First-principles data

1. amorphous C56B44 at 2.501 g/cm³: r2SCAN+rVV10 (remark: a learned potential made the glass; this method failed its lab check; its conductivities tend to be low) κAF(100 K) 0.463 W m⁻¹ K⁻¹, κAF(150 K) 0.859 W m⁻¹ K⁻¹, κAF(200 K) 1.25 W m⁻¹ K⁻¹, κAF(250 K) 1.58 W m⁻¹ K⁻¹, κAF(400 K) 2.25 W m⁻¹ K⁻¹, κAF(500 K) 2.49 W m⁻¹ K⁻¹
2. a-HfSiO₄, Niᵢ, mean across sites: HSE06 (remark: this method failed its lab check; a learned potential made the glass) effective correlation energy U for charge state +1 1.64 eV
3. a-Si₁₇.₆Al₉.₅P₆.₈O₆₆.₂: r2SCAN+rVV10 (remark: a learned potential made the glass; this method failed its lab check; its conductivities tend to be low) κAF(300 K) 0.849 W m⁻¹ K⁻¹, thermal diffusivity coefficient at 300 K 0.493 mm²/s
4. a-InGaZnO₄, H_O, mean of the individual site values, EF at the valence band top, Δμ = 0 relative to the H₂ and O₂ molecules: r²SCAN (remark: the same calculation in HSE06 failed its lab check; a learned potential made the glass; only 1 of 6 sites gave a value) formation energy for q = -1 6.61 eV
5. a-In₃₅.₃Si₃.₉O₆₀.₈: r2SCAN+rVV10 (remark: a learned potential made the glass; this method failed its lab check; its conductivities tend to be low) κAF(600 K) 0.830 W m⁻¹ K⁻¹
6. a-Sn₂₄.₇Hf₈.₇O₆₆.₇: r2SCAN+rVV10 (remark: a learned potential made the glass) ρ 7.32 g/cc
7. amorphous Zr40Bi34Te26 oxide: r2SCAN+rVV10 (remark: a learned potential made the glass; this method failed its lab check; its conductivities tend to be low) κAF(600 K) 0.661 W m⁻¹ K⁻¹
8. a-SnO₂, Si_Sn, mean across sites: r²SCAN (remark: the same calculation in HSE06 failed its lab check; a learned potential made the glass; only 2 of 6 sites gave a value) ε(0/2−) − Ev 2.08 eV
9. amorphous Y43Si37Al13Ti7 oxide: a learned potential ρ 3.791 g/cc, number density 74.825 atoms/nm³, average coordination number of the cations 5.276
10. amorphous Hf33Al29La25Zr13 oxide: r2SCAN+rVV10 (remark: a learned potential made the glass) electronic contribution to the dielectric constant 3.88, zero-frequency dielectric constant 17.7
11. a-Zr₁₄.₉Hf₈.₉Ta₅.₆Al₃.₆O₆₇: r2SCAN with HSE06's shift (remark: a learned potential made the glass) calculated Tauc optical gap 4.968 eV, index of refraction (n) for 633 nm light 2.093
12. amorphous germanium-arsenic-tellurium-sulfur (21 at.% Ge, 49 at.% As, 20 at.% Te and 10 at.% S): r2SCAN+rVV10 (remark: a learned potential made the glass) electronic contribution to the dielectric constant 14.9, zero-frequency dielectric constant 20.8